Tb5Tl3 (I4/mcm) / r2SCAN meta-GGA / distance between nearest thallium atoms 3.05 Å / shortest Tb–Tl distance 3.14 Å
Mo4CrSi3 (I4/mcm) / r2SCAN meta-GGA / distance between nearest chromium atoms 2.40 Å / distance between nearest silicon atoms 2.40 Å / shortest Cr–Si distance 2.50 Å / shortest Mo–Si distance 2.55 Å